DFT results

We ran HSE06 on LiSrBi [F-43m, cubic] and found that its net spin moment is 0.0 μB/atom.